Computed values

According to r²SCAN, ScTi$_5$N$_6$ (C2/m, no. 12) has a net spin moment of 0.00 μ_B/atom.
At the r²SCAN level, LiNi$_2$Si (Fm-3m, no. 225) shows a net spin moment of 0.00 μ_B/atom.
At the r2SCAN+rVV10 level, Sb$_2$O$_3$Cl$_3$ (R32, no. 155) shows a net spin moment of 0.00 μ_B/atom.
At the GGA-PBEsol level, Ba$_2$Nd$_7$P$_6$ (R-3m, no. 166) (remark: 4f moments left out) shows a net spin moment of 0.00 μ_B/atom.
At the r2SCAN+rVV10 level, BaBi$_2$O$_6$ (P-31m, no. 162) shows a net spin moment of 0.00 μ_B/atom.
According to r²SCAN, HfNb$_8$Cd$_9$ (Amm2, no. 38) has a net spin moment of 0.00 μ_B/atom.
According to r2SCAN+U, Lu$_2$Cu$_6$ScIn$_3$O$_{12}$ (P-31m, no. 162) has a net spin moment of 0.00 μ_B/atom.
According to r²SCAN, Ti$_4$Os$_3$ (I4/mmm, no. 139) has a net spin moment of 0.00 μ_B/atom.
According to r²SCAN, Sr7Pb2Be6Ti8O31 (P2) has a net spin moment of 0.00 μ_B/atom.
According to HSE, MgAlCH (R-3m, no. 166) has a net spin moment of 0.00 μ_B/atom.
According to HSE, CsLiGa$_2$S$_2$Cl$_4$ (C2/c, no. 15) has a net spin moment of 0.00 μ_B/atom.
According to r²SCAN, Zr$_4$O$_7$F (P-43m, no. 215) (remark: the magnetic order is undecided) has a net spin moment of 0.08 μ_B/atom.